Simulation summary

r²SCAN+rVV10 run on clean m-HfO2(-111), O atom (bonded to H and C, and to Hf of the surface; donating an H bond to O) of intact adsorbed EtOH, coverage = 0.76/nm2 finished: bond length O-H = 1.06 Å, bond length O-C = 1.43 Å, bond length O-Hf (to the surface) = 2.21 Å, hydrogen-bond length from H to its acceptor (donated to O) = 1.46 Å, height above the adsorbate-free surface's top heavy atom = 0.7 Å
r2SCAN run on amorphous InGaZnO4 of low density (5.24 g/cm³), O atom (bonded to 2 Ga and 1 Zn; 2.65 Å from the defect) at interstitial H (charge +1; as a hydroxyl; nearest metals Ga at 2.4 Å, Zn at 2.5 Å, Ga at 2.7 Å, Ga at 3.4 Å and Zn at 3.5 Å) (remark: such values missed their lab check; a learned potential made the glass) finished: quadrupole coupling C_Q of ¹⁷O = 5.86 MHz, field-gradient asymmetry η = 0.34
HSE06 run on quartz (silicon(IV) oxide) [P3221], N at the O position adjacent to B at the Si position, charge +1, spin 1/2, about C1 symmetry, nucleus: O with 1 B at 1.33 Å and 1 Si at 1.64 Å, 2.44 Å from the atom with the most spin finished: principal ¹⁷O hyperfine value (smallest in size) = 0.31 MHz, principal ¹⁷O hyperfine value (middle in size) = 0.37 MHz, principal ¹⁷O hyperfine value (largest in size) = -12.7 MHz, core-polarization part of the isotropic ¹⁷O hyperfine coupling = 3.34 MHz
PBEsol ΔSCF on HSE06 geometries run on monoclinic-phase (001) HfO2 on top of a-SiO2, O atom (bonded to 1 Si at 1.63 Å and 1 Hf at 1.99 Å with an angle of 103°; 2.2 Å from the defect's centre; 0.5 Å into the amorphous SiO2 from the interface) at interstitial H (charge -1; 1.3 Å into the amorphous SiO2 from the interface) in a stack (remark: atoms' shifts narrowly missed their lab check; one small model of the interface) finished: final-state (screening) part of the O 1s shift (relative to the same atom without the defect) = -0.33 eV
r²SCAN + Landauer transport run on the C54 TiSi2(001) / 11.9 F atoms per nm² / C54 TiSi2(001) junction, listed from the bottom up, close-packed rows parallel, with a the shortest axis and c the longest (remark: this method missed its lab check on sharp joins of pure metals; an idealized interface; a lower structure may exist) finished: specific resistance = 16.6 fΩ m², mean electron reflection probability = 89.9 %, Landauer conductance per area = 0.05417 ×10¹⁵ S/m²
HSE06 on r²SCAN geometries run on amorphous Ga-Zn mixed oxide with a molar Ga-to-Zn ratio of 1:5, Ga atom (bonded to 4 O; 3.62 Å from the defect) at interstitial H (charge +1; as a hydroxyl; nearest metals Zn at 2.4 Å, Zn at 2.4 Å, Zn at 2.6 Å, Zn at 2.8 Å and Zn at 2.8 Å) (remark: such values missed their lab check; a learned potential made the glass; includes a lasting rearrangement of the glass) finished: quadrupole coupling C_Q of ⁷¹Ga = 19.4 MHz
harmonic transition-state theory on rev-vdW-DF2 run on the reaction Al(CH3)2Cl* + TiCl4* → Al(CH3)2Cl2* + TiCl3* on Al-terminated Al3Ti(110) (remark: this method missed its lab check on barriers; close to its periodic image, so may depend on the cell's size) finished: log10 of the backward rate constant in s⁻¹ (300 °C, per site at unit coverages) = 4.1
LDA on r²SCAN+rVV10 geometries run on Si in place of Hf at the 180° domain wall on (110) in polar orthorhombic (Pca21) HfO2, with the tetragonal pattern reversed and the polar layers in register, charge 0, defect at (0, 0, 0) of the non-polar parent's cell, one defect per 73 Å² of wall, wall moving with oxygen crossing the cation plane (remark: not checked against measurements; depends on the cell's width) finished: highest overall climb for the wall to pass the defect (easier direction) = 0.734 eV, highest overall climb for the wall to pass the defect (harder direction) = 0.879 eV, barrier for the same area of wall without the defect = 0.271 eV
r2SCAN run on wurtzite AlN [P63mc], In on Al's site, in its lowest form at each charge (remark: not checked against measurements) finished: lowest principal value of the elastic dipole (positive if it expands the crystal) (charge 0) = 11.6 eV, middle principal value of the elastic dipole (positive if it expands the crystal) (charge 0) = 11.6 eV, highest principal value of the elastic dipole (positive if it expands the crystal) (charge 0) = 11.8 eV
r2SCAN run on O vacancy with 2 Al in place of Hf and Zr beside it near the interface of orthorhombic Hf0.5Zr0.5O2(100) on amorphous SiO2, d = 0.3 Å from interface 1, in the o-Hf0.5Zr0.5O2 region (remark: one site in one model; shallow levels aren't counted) finished: stable charge with the Fermi level at the VBM of orthorhombic Hf0.5Zr0.5O2 = 2 e, stable charge with the Fermi level at the CBM of orthorhombic Hf0.5Zr0.5O2 = -2 e
RPBE//r²SCAN+rVV10 run on Mo(110) (clean surface), reaction SiMe(NMe2)3 → SiMe(NMe2)2* + NMe2* (SiMe(NMe2)3 = tris(dimethylamino)(methyl)silane), slab cell with a surface area of 1.12 nm² (remark: r2SCAN+rVV10 missed its lab check on barriers; the saddle may be that of another motion) finished: activation barrier (from the adsorbed state) = 0.07 eV, transition-state energy (relative to the separated reactants) = 1.34 eV, largest barrier from a minimum on the path itself = 0.41 eV
HSE06 run on zinc-blende indium monophosphide, Bi at the In position, charge state q = 0 (remark: from a small supercell, whose images affect the defect strongly) finished: on-site force constant of Bi (in any direction) = 9.0 eV/Å²
harmonic transition-state theory on r²SCAN+rVV10//rev-vdW-DF2 run on cleavage of one H atom from adsorbed CHNH2 to form CNH2* and H* on the Sc/Si termination of ScSi(010) (axes chosen so that c < a < b) (remark: the same calculation in rev-vdW-DF2 missed its lab check on barriers; the program warned about an electronic state) finished: log10 of the forward rate constant in s⁻¹ (200 °C) = 3.8, log10 of the forward rate constant in s⁻¹ (300 °C) = 5.4, log10 of the forward rate constant in s⁻¹ (400 °C) = 6.6, log10 of the backward rate constant in s⁻¹ (300 °C, per site at unit coverages) = 4.3
RPBE run on SiO2 on Si0.75Ge0.25(001) strained to Si, Si dangling bond (backed by two Si and one Ge, a centre of the Pb family) near the interface, 0.9 Å into the Si0.75Ge0.25 from interface 1, total charge 0, reaction: Si• + H2O → Si-OH + H (remark: one path at one site in one model; the released atom ends up bonded, not free; not checked against measurements) finished: energy of the initial state relative to the neutral dangling bond alone and H2O in the gas = 0.28 eV, energy of the transition state relative to the neutral dangling bond alone and H2O in the gas = 1.25 eV
r²SCAN + transition-state theory with r²SCAN vibrations run on Sc vacancy on Al-terminated L12 Al3Sc(210), unreconstructed surface, lowest-energy termination (remark: this method missed its lab check on pure metals' adatoms; its lowest form is Al vacancy plus Sc vacancy plus Al adatom; a lower form of the defect may exist; this ideal face wouldn't be stable in equilibrium) finished: log10 of the defect's own diffusion coefficient in cm²/s at 300 °C (along [001]) = -23.8, log10 of the surface mass-transport diffusivity δD in cm³/s at 100 °C (along [001], stoichiometric crystal) = -52.4, log10 of the surface mass-transport diffusivity δD in cm³/s at 300 °C (along [001], stoichiometric crystal) = -37.1, log10 of the surface mass-transport diffusivity δD in cm³/s at 400 °C (along [001], stoichiometric crystal) = -32.9
r²SCAN+rVV10 run on amorphous silicon oxycarbide with 9% C and no H (modelled as Si42C10O64), reaction Si-O + H2 → Si-H + H-O of one molecule with one Si-O bond, at one 1.61 Å bond picked as typical, with the attacked Si bonded to 4 O, and the leaving O to 2 Si at an angle of 121° to the bond, with the molecule beside it, before it reacts (remark: the glass is a bond-switching model) finished: distance from the attacked Si to the leaving O = 1.61 Å, distance from the attacked Si to the molecule's attacking H = 3.43 Å, distance from the molecule's attacking H to the transferred H = 0.75 Å, distance from the leaving O to the transferred H = 3.18 Å